formula & symmetry & case & functional & result \\
\hline
NbNiSn & P63/mmc & no spin & DFT (r2SCAN) & theoretical density 9.11 g/cm3; atomisation energy per atom 4.94 eV/atom; density of states at the Fermi level 0.44 per eV per atom \\
ScNaP₂S₆ & Fdd2, no. 43 & - & DFT (r2SCAN) & theoretical density 2.11 g/cm3; energy above the convex hull of competing phases -49 meV atom⁻¹; atomisation energy per atom 3.98 eV/atom \\
TcBr3 & Pmmn & - & r²SCAN+rVV10 & theoretical density 5.15 g/cm3 \\
ThBa₂O₄ & Cmce, no. 64 & - & DFT (r2SCAN) & theoretical density 6.77 g/cm3; energy above the convex hull of competing phases 35 meV atom⁻¹; atomisation energy per atom 6.40 eV/atom \\